Computed values

r²SCAN gives amorphous indium gallium zinc oxide (In:Ga:Zn = 5:1:3 in atomic ratio) with interstitial fluorine (site of a twofold-coordinated fluoride anion at charge -1, F–In and F–Zn distances of 2.14 and 2.21 Å respectively, Fermi energy at the conduction band edge, with respect to ½F2) (remark: a learned potential made the glass; not checked against measurements; one site in one model) a formation energy (charge -1) of -2.87 eV.
scalar-relativistic r²SCAN predicts that the isolated neutral He–Si diatomic system (lowest potential curve found, separated-atom asymptote set to zero) (remark: not checked against measurements) has an interaction energy (0.25 Å apart) of 466.1 eV, an interaction energy (0.3 Å apart) of 331.1 eV, an interaction energy (0.35 Å apart) of 247.2 eV, an interaction energy (0.4 Å apart) of 189.2 eV, an interaction energy (0.45 Å apart) of 145.7 eV and an interaction energy (0.5 Å apart) of 112.2 eV.
optB88-vdW//rev-vdW-DF2 gives NH3* decomposition to NH2* + H* over Ir(111) in the presence of coadsorbed ethylcyclopentadienyl (EtCp) at 1.9 nm⁻² (1.61 nm² surface supercell) (remark: the same calculation in rev-vdW-DF2 missed its lab check on clean surfaces' barriers; the clean surface's cell may differ in width) an energy of the transition state less that on the clean surface, both relative to the gas of 0.25 eV.
HSE06 on r²SCAN+rVV10 geometries gives polar o-HfO2 with 6.25% of the cations replaced by Al and 1.56% of the O sites left vacant as compensation (coherent with the (111) plane of the polar phase at 0% biaxial strain, in its own most stable orientation, one SQS supercell (Hf30Al2O63)) (remark: not checked against measurements) a highest filled level relative to the polar Pca21 film's (aligned at the anions) of 0.00 eV and a lowest empty level relative to the polar Pca21 film's (aligned at the anions) of 0.00 eV.
r²SCAN predicts that Cl on O's site next to F on O's site in monoclinic ZrO2 (P21/c) (charge +2, on the O site with 3 Zr at 2.05 to 2.16 Å, atom: F with 3 Zr at 2.16 to 2.43 Å, 4 O at 2.54 to 2.63 Å and 1 Cl at 2.71 Å, part of the defect) has a Bader charge of F (ground state) of -0.81 e.
r²SCAN gives an O atom (bonded to 2 In and 1 Zn; to 3 In without the defect; 3.88 Å from the defect) at an O vacancy holding two H (charge +2; as one H on metal and a hydroxyl; the missing O was bonded to 1 In, 1 Ga and 2 Zn; nearest metals Zn at 1.7 Å, Ga at 2.0 Å, Zn at 2.1 Å, In at 3.0 Å and Ga at 3.4 Å) in amorphous multicomponent oxide with In, Ga and Zn cations in a mole ratio of 3:1:2 (remark: such values missed their lab check; a learned potential made the glass; includes a lasting rearrangement of the glass) a quadrupole coupling C_Q of ¹⁷O of 4.44 MHz and a field-gradient asymmetry η of 0.82.
HSE predicts that C on F's site in rhombohedral YOF (R-3m) (with the pure elements as reservoirs) (remark: not checked against measurements) has a formation energy with Fermi level at valence band top (charge -3) of 24.24 eV.
PBE0-D3(BJ)//ωB97X-D3(BJ) predicts that the gas-phase dissociative electron attachment e⁻ + MoMeF5 → MoF5 + CH3⁻ (remark: not checked against measurements) has a thermochemical threshold energy at 0 K of 1.10 eV.